Simulation summary

compound, case, method, remark, stable charge across the gap of 4H-SiC [e]
substitutional phosphorus on the silicon site in the vicinity of the polar-face 4H-SiC/SiO2 interface, "5.8 Å into the 4H-SiC from interface 1, the Si face, (0001), of 4H-SiC against SiO2", HISS, one site in one model; shallow levels aren't counted, 1
interstitial O near the interface of Al2O3 on 4H-SiC(0001), "0.4 Å into the amorphous Al2O3 from interface 2, the C face, (000-1), of 4H-SiC against Al2O3, bonded to 1 Al + 1 C at charge +1, bonded to 1 Al + 1 C at charge 0", r²SCAN, one site in one model; shallow levels aren't counted, 0.00